Calculated properties

We ran HISS on the (11-20) face of Al1 As1 C2 Mn4 (P-6m2, #187) (7.3 Å thick film) and found that its magnetic moment per atom is 1.52 μB per atom.

When Bi1 Hf6 Hg1 Pb1 (P-6, #174) is calculated with r²SCAN+rVV10, the density of states N(E) averaged over approximately EF ± 0.4 eV is 0.561 states/eV per atom.

When MgZnSn2P4O16 (C2/m) is calculated with r2SCAN, the cell volume per atom is 11.4 Å³/atom.

When a Si(Sn)⁰ center (site 1 of 3) in ordered Sn0.375Si0.625 (Pmm2, #25) (Si-rich limit, 32-atom supercell) is calculated with SevenNet-0 (machine-learned potential), the defect formation enthalpy ΔHf is -0.01 eV.

We ran HSE12 on a Vac(V)⁰ center (next to 8 V) in Mo2 Nb1 V5 (I4/mmm, #139) (periodic cell with 32 atoms) and found that its density of states N(E) averaged over approximately EF ± 0.4 eV is 0.876 states/eV per atom.

We ran r2SCAN on an Al(Ge) center in Co5 Ge3 (P6_3/mcm, #193) (sublattice concentration 1/12) and found that its energy of substitution is -1.12 eV.

When Au6 Cu5 (Immm, #71) is calculated with PBEsol, the ΔEf is -0.01 eV atom⁻¹.

When As2 O1 S2 (C2/m, #12) is calculated with r²SCAN+rVV10 (remark: doubtful), the directionally averaged hole effective mass (harmonic mean) is 1.011 m_e.

We ran r2SCAN on In2 O7 V2 (C2/m, #12) (remark: without LO-TO splitting) and found that its highest Γ-point phonon frequency is 789 cm^-1.

We ran r²SCAN+rVV10 on a neutral Al vacancy in Ta2CoAl3 (P63/mmc) (36-atom cell) and found that its density of states N(E) averaged over approximately EF ± 0.4 eV is 0.732 states/eV per atom.

We ran r²SCAN+D4 on a V(Te)⁰ center in silver indium telluride (AgInTe2) (P-4m2, #115) (relative to the pure elements, supercell of 32 atoms) and found that its defect formation enthalpy ΔHf is 2.21 eV.

We ran optB88-vdW on a Pt(Rh) center (site 2 of 4) in Ca3 In1 Rh8 (R3m, #160) (sublattice concentration 1/32) and found that its density of states N(E) averaged over approximately EF ± 0.4 eV is 1.017 states/eV per atom.